Calculated properties

HSE06 on r2SCAN geometries run on amorphous Ga-Zn oxide (Ga:Zn = 1:1), O atom (bonded to 2 Ga and 1 Zn; 3.05 Å from the defect) at an O vacancy (charge +2; the missing O was bonded to 1 Ga and 3 Zn; nearest metals Zn at 2.0 Å, Zn at 2.3 Å, Zn at 2.5 Å, Ga at 3.2 Å and Ga at 3.2 Å) (remark: such values missed their lab check; a learned potential made the glass; includes a lasting rearrangement of the glass) finished: oxygen-17 quadrupolar coupling C_Q = 5.37 MHz
LAK on r2SCAN geometries run on a-InGaZnO (In:Ga:Zn = 3:1:2), O atom (bonded to 1 In and 2 Ga; 2.79 Å from the defect) at an O vacancy holding one H (charge +1; as H on metal; the missing O was bonded to 2 In, 1 Ga and 1 Zn; nearest metals In at 2.0 Å, In at 2.2 Å, Ga at 2.3 Å, Zn at 2.9 Å and Ga at 3.3 Å) (remark: such values missed their lab check; a learned potential made the glass) finished: oxygen-17 quadrupolar coupling C_Q = 5.03 MHz